[r2SCAN] MgTi₇Al₈ [I4/mmm]: incompressibility = 110 GPa
[HSE06] BaCaTi₂O₆ [Pmc2₁]: calculated minimum vertical gap between the valence and conduction bands = 3.86 eV
[r2SCAN+rVV10] NiTiF8 [Imm2]: V/N = 11 Å^3/atom
[r2SCAN] layered perovskite Sr2MoO4 [I4/mmm]: V/N = 14 Å^3/atom
[r2SCAN] AcVO₄ [P2₁/c]: density = 6.34 g/cm³, decomposition energy ΔEd (compound minus competing phases) = -267 meV atom⁻¹, crystal binding energy relative to isolated atoms = 6.58 eV/atom
[r2SCAN+rVV10] Y₂ZnSe₄ [P6₃mc], neutral Se vacancy: vacancy-induced Δμ_tot = 0.00 Bohr magnetons
[r2SCAN] Pt₄ZnGa₄Si₃ [P-42m]: ΔHf = -0.6 eV/atom
[r2SCAN+U] wolframite nickel(II) tungstate(010) surface: specific surface energy = 0.8 J/m²
[r2SCAN] La₂RuCu₂ [Cmcm]: V/N = 22 Å^3/atom
[LDA] Sc6Ta2C7 [Fm-3m], interstitial H: binding energy Eb of one inserted H atom = 1.74 eV, volume change on inserting one H atom = -0.7 Å3, H-induced change in net cell magnetic moment (one atom added) = -3.14 Bohr magnetons
[HSE06] Ag₂₀Ge₁₀OS₂₀ [P-1]: calculated electronic band gap = 1.5 eV
[r2SCAN] MgNb₂CO₂ [P-3m1]: incompressibility = 215 GPa
[band alignment in G0W0 (on r2SCAN's bands)] Na₆Ca(SO₄)₄(001) surface [P-1] (remark: about 1.3 eV more on a face of like energy): IP (G0W0, most stable surface) = 8.76 eV, electron affinity χ at the G_0W_0 level = -0.57 eV
[r2SCAN+rVV10] Li₃SiSe₄ [P-1]: V/N = 23 Å^3/atom
[r2SCAN] In2Ti4N3 [R-3m]: density = 6.50 g/cm³, crystal binding energy relative to isolated atoms = 5.59 eV/atom, DOS(EF) = 0.371 per eV per atom
[r2SCAN] In₂WO₆(010) surface [P2₁2₁2₁]: E_vac − E_VBM = 6.7 eV
[r2SCAN] TaFeAs [F-43m]: magnetic moment per atom = 0.0 μB per atom
[r2SCAN+U] Li₂MnTiO₄ [Imma]: ΔHf = -2.6 eV/atom
[r2SCAN] CaSiF₆ (calcium silicofluoride) [P-1]: ΔHf = -3.7 eV/atom; vs experiment: CaSiF6 (tetragonal): formation enthalpy -2824 kJ/mol (298.15 K)
[HSE06+D3] SiSe₂ (silicon diselenide) [P-4m2]: calculated minimum vertical gap between the valence and conduction bands = 1.88 eV, density = 4.38 g/cm³; vs experiment: SiSe2 (phase not stated): density 3.665 g/cm³
[r2SCAN] MnFeCo₂(221) surface [P4/mmm]: specific surface energy = 2.7 J/m²
[r2SCAN] Ni₃VW₂O₁₂ [P2/c]: maximum atomic magnetic moment μ_max = 1.45 Bohr magnetons, spontaneous magnetization = 0.32 T, absolute spin polarisation at the Fermi level = 83 %, E(lowest non-FM order) − E(FM) = 14 meV per magnetic atom
[r2SCAN] AgZn2ScO4 [P-3m1]: magnetic moment per atom = 0.0 μB per atom
[r2SCAN] Ca₃Y₃Al₂ [Im-3m]: density = 3.14 g/cm³, decomposition energy ΔEd (compound minus competing phases) = 151 meV atom⁻¹, crystal binding energy relative to isolated atoms = 3.32 eV/atom, DOS(EF) = 0.59 per eV per atom
[r2SCAN] MgZr₇TaAl₂Pb₄N₄ [Pm]: density = 8.24 g/cm³, crystal binding energy relative to isolated atoms = 5.48 eV/atom, DOS(EF) = 0.359 per eV per atom
[r2SCAN+rVV10] CsBa₄Si₅ [Cmcm]: V/N = 36 Å^3/atom
[r2SCAN] W2AlB2 [I-4m2]: ΔHf = -0.3 eV/atom
[r2SCAN] TiW₃ [Cmcm]: magnetic moment per atom = 0.0 μB per atom
[r2SCAN] NiPb₃ [Pnma]: density = 11.56 g/cm³, decomposition energy ΔEd (compound minus competing phases) = 115 meV atom⁻¹, crystal binding energy relative to isolated atoms = 3.16 eV/atom, DOS(EF) = 0.54 per eV per atom
[r2SCAN] KBa₃TaO₆ [R-3c]: ΔHf = -2.9 eV/atom
[HSE06] Mg₂Cd₂OF₆ [Fd-3m]: calculated minimum vertical gap between the valence and conduction bands = 4.44 eV, calculated Eg^SOC = 4.40 eV
[r2SCAN] HoAgTi₂O₆ [Pm]: ΔHf = -3.0 eV/atom